DFT results

Compound & System & Functional & Remark & Result \\
\hline
β-Si3N4(0001) with 6.0 NH2 and 6.0 NH per nm² & etch step (*N)2(*NH)SiF + NH3(g) → (*N)2SiF(NH2)···*NH2 (NH3 adding across the Si-N back bond (to *NH)), 1.50 nm² cell & r2SCAN+rVV10 & charges from the smooth valence density & Bader charge on the reacting Si in the TS 3.12 e; Bader charge on the reacting H in the TS 0.52 e \\
amorphous SiO2 with 4.1 OH per nm² & reaction OH* + EtOH → OEt* + H2O (EtOH = ethanol), 1.45 nm² cell & r2SCAN+rVV10 & one patch of a glass that a learned potential made; the saddle covers only part of the step; the slab has a lower form & Bader charge on the reacting Si atom in the transition state 3.34 e \\